Computed values

GGA-PBEsol predicts that HgSbS<sub>2</sub> (R-3m) (remark: doubtful: it includes the strain energy of another functional's geometry) has an E<sub>f</sub> of -0.13 eV/atom.
r²SCAN+D3(BJ) gives indium monotelluride-II (under 0.5 GPa pressure) a density of states within about 0.2 eV of the Fermi energy of 0.453 states/eV per atom and a ⟨v<sub>F</sub>⟩ of 10.00 10⁵ m/s.
GGA-PBE predicts that hexagonal yttrium orthoaluminate (P6<sub>3</sub>/mmc) has a unit-cell edge length a of 3.476 Å, a c of 11.47 Å, a density of 4.536 g/cm³, an average nearest-neighbor distance of 1.946 Å, a shortest bond length from O to its first coordination sphere of 1.820 Å and a longest O bond length in the first coordination shell of 2.007 Å. Experiment gives it a = 3.68, c = 10.52 Å ((1,0)-type). Experiment gives YAlO3 (orthorhombic, Pnma) a density of 5.35 g/cm³ (single crystal, undoped).
GGA-PBEsol gives ZrBeSi (P6<sub>3</sub>/mmc) (under biaxial strain of -1.5% in the (10-10) plane) a calculated E<sub>gap</sub> of 0.00 eV.
MACE-MPA-0 (machine-learned potential) gives Ti<sub>5</sub>CN<sub>4</sub> (C2/m) (under biaxial strain of -2% in the (001) plane) a strain energy of 15.16 meV per atom and an average in-plane normal stress (+ tensile, − compressive) of -13.11 GPa.
DFT-LDA predicts that Ca4As2S (P3m1) has a calculated E<sub>gap</sub> of 0.00 eV.
PET-OMat-S (machine-learned potential) gives W<sub>3</sub>Ge<sub>2</sub>Si<sub>4</sub> (Cm) an E<sub>f</sub> of -0.17 eV/atom.
GGA-PBE predicts that BiAlPAs (P3m1) (remark: without LO-TO splitting) has a highest Γ-point phonon frequency of 436 cm-1.
GGA-PBEsol gives Cu<sub>2</sub>AlGaO<sub>4</sub> (P-3m1) a B<sub>0</sub> of 178 GPa.
SCAN gives Hf5N5O2 (C2/m) (-1.5% uniaxial strain along [010], other dimensions held) a calculated E<sub>gap</sub> of 0.00 eV.
PBE+D2 predicts that InB<sub>7</sub>N<sub>8</sub> (Amm2) (under 4 GPa pressure) has a calculated E<sub>gap</sub> of 1.01 eV.
GGA-PBEsol gives Ag<sub>3</sub>Cu<sub>3</sub>Sn<sub>2</sub> (Pm) (under biaxial strain of -0.75% in the (001) plane) a V/N of 16.1 Å^3/atom.